Computed values

r2SCAN gives Cu$_2$Fe$_4$S$_7$ [C2, no. 5] a net spin moment of 0.0 μB per atom. r2SCAN gives CoCuNi$_2$ [P4/mmm, no. 123] a net spin moment of 0.8 μB per atom. PBE gives C$_2$Pa$_2$Te [I4/mmm, no. 139] a net spin moment of 0.0 μB per atom. r2SCAN+rVV10 predicts that AuClI$_2$ [Cm, no. 8] has a net spin moment of 0.0 μB per atom. r2SCAN predicts that Rh$_2$Sb$_2$Sr [P4/nmm, no. 129] (remark: the magnetic order is undecided) has a net spin moment of 0.0 μB per atom. r2SCAN gives LuNbO$_6$Ra$_2$ [Fm$\bar{3}$m, no. 225] a net spin moment of 0.0 μB per atom. r2SCAN predicts that CsHMnO [Ima2, no. 46] has a net spin moment of 0.0 μB per atom. r2SCAN+U predicts that Cr$_4$F$_{12}$K$_3$ [R$\bar{3}$, no. 148] has a net spin moment of 0.8 μB per atom.